First-principles data

According to RPBE//rev-vdW-DF2, H2 adsorbed on Co/Si-terminated CoSi(100) (remark: the same calculation in rev-vdW-DF2 missed its lab check on binding energies) has a harmonic-oscillator adsorption free energy at 10 Pa, 200 °C of 0.57 eV, a harmonic-oscillator adsorption free energy at 10 Pa, 300 °C of 0.77 eV and a harmonic-oscillator adsorption free energy at 10 Pa, 400 °C of 0.97 eV.